rhombohedral Ga5AsSb4 (R3m, No. 160) / DFT-PBE / density of states N(E) averaged over approximately E_F ± 0.2 eV: 0.026 states/eV per atom
isoferroplatinum (Pt3Fe) / SCAN (remark: not the ground state) / density of states N(E) averaged over approximately E_F ± 0.2 eV: 0.797 states/eV per atom / avg. Fermi velocity v_F: 4.180 10⁵ m/s / DOS spin polarization near E_F: -15.90 % / max. atomic spin moment m_s: 3.573 Bohr magnetons [measured: ordered moment = 3.3 μB (for Fe)]